H_i defect near the interface of nitrided SiO2 on the (11-20) face of 4H-SiC, 0.2 Å into the 4H-SiC from interface 1, bonded to 1 N at charge +1, bonded to 1 Si at charge -1; TASK (remark: one site in one model; a metastable level in HSE06; the same calculation in HSE06 missed its lab check); 0/-1 CTL referenced to the 4H-SiC VBM: 0.66 eV